Si<sub>In</sub> in InAsS in P2<sub>1</sub>/m (substituted fraction x = 1/8) was studied in DFT (LDA), where its substitution energy E<sub>sub</sub> equals 0.99 eV.
Bi substituting for Pt (site 3 of 3) in Pt3Al in P4/mbm (1 in 24) was studied in vdW-DF3-opt2 (remark: doubtful: it includes the strain energy of another functional's geometry), where its substitution energy E<sub>sub</sub> equals 1.50 eV.
Within hybrid DFT (HSE06), Zr<sub>Hf</sub> (12-fold site) in Hf<sub>6</sub>GeAs<sub>2</sub> in P31m (substituted fraction x = 1/18) (remark: doubtful: it includes the strain energy of another functional's geometry) is found to have a substitution energy E<sub>sub</sub> of -0.16 eV.
Within rev-vdW-DF2, Zr<sub>Ta</sub> (site 1 of 4) in Ta<sub>15</sub>W in Pm-3m (substituted fraction x = 1/30) (remark: doubtful: it includes the strain energy of another functional's geometry) is found to have a substitution energy E<sub>sub</sub> of 0.43 eV.
Within SOGGA11, La<sub>Y</sub> (15-fold site) in Y<sub>5</sub>Sb<sub>3</sub> in P6<sub>3</sub>/mcm (substituted fraction x = 1/20) is found to have a substitution energy E<sub>sub</sub> of 0.11 eV.
Within mBEEF, Sr<sub>Mg</sub> in wurtzite magnesium telluride (substituted fraction x = 1/24) (remark: doubtful: it includes the strain energy of another functional's geometry) is found to have a substitution energy E<sub>sub</sub> of -0.98 eV.
Within r2SCAN+rVV10, Pd substituting for Cu (site 1 of 2) in Cu3PS4 in Pmn21 (1 in 12) is found to have a substitution energy E<sub>sub</sub> of 0.91 eV.
W substituting for Ti (8-fold site) in Ti5Sb3 in P63/mcm (1 in 20) was studied in SevenNet-0 (machine-learned potential), where its substitution energy E<sub>sub</sub> equals 1.85 eV.